Computed values

Mg in an interstitial position in wurtzite beryllium oxide was studied in r2SCAN (remark: the guest may have taken a host atom's site; this charge state isn't settled; may be far off, from a poor partition), where its Bader charge of the Mg atom (defect charge -1) equals 1.70 e and its Bader charge of the Mg atom (defect charge -2) equals 1.70 e.

Within ωB97M-V//ωB97X-D3(BJ), gaseous TaCl2(NMe2) (name: dichloro(dimethylamido)tantalum) (remark: a ground state's spin is unsure) is found to have a Ta 5d share of the extra electron's orbital in the relaxed anion of 53 %, a Ta 6s share of the extra electron's orbital in the relaxed anion of 40 %, a share of the extra electron's orbital in the relaxed anion that lies outside the free atoms' occupied shells of 5 % and a root-mean-square radius of the extra electron's orbital in the relaxed anion of 2.0 Å.

Within r2SCAN, an O vacancy (charge +1; the missing O was bonded to 2 In and 2 Zn; nearest metals Zn at 1.7 Å, In at 2.1 Å, In at 2.2 Å, Zn at 2.9 Å and Zn at 3.4 Å) in amorphous In-Ga-Zn oxide (In:Ga:Zn = 5:1:3) (remark: not checked against measurements; a learned potential made the glass; the structure isn't a minimum in HSE06; it may ionize in a larger cell; this form is never the stable one in HSE06) is found to have a standard deviation of the whole ESR pattern from In, Ga and H hyperfine splittings of 151.8 mT, a standard deviation of the whole ESR pattern from In, Ga and H hyperfine splittings (without the nucleus that adds most) of 28.6 mT and a participation ratio of the spin (as a share of a cell of about 170 atoms) of 0.091.

The reaction Hf(NMe2)4 → HfC8H24N4(H)* (in which the surface's O-H bond parts, with what it took from the surface in brackets; Hf(NMe2)4 = tetrakis(dimethylamido)hafnium) at a full inhibitor layer of (dimethylamino)trimethylsilane (bound by SiMe3(NMe2) + H* → SiC3H9* + C2H7N; 2.5 per nm²) on OH-terminated amorphous HfO2 (6.7 OH nm⁻²) (1.19 nm² slab cell, gas phase at 10 Pa) was studied in transition-state theory on r²SCAN+rVV10 (remark: not checked against measurements; one patch of a glass that a learned potential made; with estimated vibrations), where its Arrhenius activation energy of the reaction from the adsorbed state (250 °C) equals 0.29 eV, its log10 of the prefactor of the reaction from the adsorbed state in s⁻¹ (250 °C) equals 10.8, its log10 of the rate constant of the reaction from the adsorbed state in s⁻¹ (250 °C) equals 8.0 and its log10 of the forward rate per site in s⁻¹, ignoring the reverse reaction (250 °C) equals -1.9.